{"compound": "amorphous InGaZnO4 of low density (4.75 g/cm³)", "system": "Ga atom (bonded to 4 O; 3.51 Å from the defect) at an O vacancy (charge 0; the missing O was bonded to 2 In and 1 Zn; nearest metals Zn at 1.6 Å, In at 1.9 Å, In at 2.5 Å, Ga at 3.0 Å and Ga at 3.5 Å)", "method": "HSE06 on r2SCAN geometries", "remark": "such values missed their lab check; a learned potential made the glass", "nuclear quadrupole coupling constant C_Q of ⁷¹Ga [MHz]": -22.9}